Calculated properties

We ran PBEsol on r2SCAN+rVV10 geometries on a free-standing (110) slab of cubic (Fm-3m) HfO₂ with 5 cation layers (adsorbates: none, symmetry: constrained) (remark: not checked against measurements; keeps its phase only while its symmetry is held) and found that its surface energy γ (mean of both faces) is 1.62 J/m2, its E − E(bulk monoclinic P21/c) is 929.0 meV per cation and its absolute difference in E_vac between the top and bottom surfaces is 0.00 eV. When an m-ZrO₂ (001) slab in vacuum (P21/c, 6 cation layers) (27 Å² surface cell, 2 O swapped for NH on each of the top and bottom faces) is calculated with HSE06 on r2SCAN+rVV10 geometries (remark: not checked against measurements), the surface energy γ (mean of both faces, relative to the crystal and free NH3 and H2O at 0 K) is 2.65 J/m2, the energy with respect to the bulk monoclinic (P21/c) phase and isolated NH₃ and H₂O molecules at 0 K is 740.3 meV per cation and the total-energy change per substitution of NH for O on the bare film, with uptake of NH₃ and release of H₂O (negative when energetically favoured) is 0.984 eV. We ran PBEsol on r2SCAN+rVV10 geometries on an m-Hf₀.₅Zr₀.₅O₂ (001) slab in vacuum (P21/c, 6 cation layers) (cations ordered in alternating Hf and Zr planes, 1 NH₃ per surface, in-plane cell area 27 Å²) (remark: not checked against measurements) and found that its surface energy γ (mean of both faces, relative to the crystal and free NH3 at 0 K) is 0.73 J/m2, its total energy referenced to the bulk monoclinic (P21/c) crystal and isolated NH₃ molecules at T = 0 K is 201.5 meV per cation, its E_rel of the parent crystal (reference: bulk monoclinic P21/c) is 0.1 meV per cation and its mean NH₃ uptake energy per molecule, relative to the adsorbate-free film (negative if downhill) is -1.480 eV.